transition-state theory on r2SCAN on r2SCAN+rVV10 geometries gives one CO2 molecule in amorphous-phase SiO2 (remark: not checked against measurements; a learned potential made the glass; may hold only below about 10^4 Pa; uncertain by an order of magnitude or more; a real film may be far more permeable) a common logarithm of the infinite-dilution permeability in mol m⁻¹ s⁻¹ Pa⁻¹ at T = 25 °C (median of 5 supercells) of -32.6. transition-state theory on rev-vdW-DF2//r2SCAN+rVV10 predicts that the reaction [C4H9O3P]H* + RuCp2 → [C4H9O3P]Ru(C5H5)* + CpH (RuCp2 = bis(cyclopentadienyl)ruthenium) at a full inhibitor layer of butylphosphonic acid (bound by BuPO3H2 → PC4H10O3* + ½ H2; 5.6 per nm²), less one molecule per cell, on bare TiN(100) (1.78 nm² cell, gas at 10 Pa) (remark: not checked against measurements; with estimated vibrations) has a log10 of the net turnover frequency in s⁻¹ at 150 °C, neglecting competing reactions of -28.7, a log10 of the net turnover frequency in s⁻¹ at 250 °C, neglecting competing reactions of -23.1 and a log10 of the net turnover frequency in s⁻¹ at 350 °C, neglecting competing reactions of -19.2.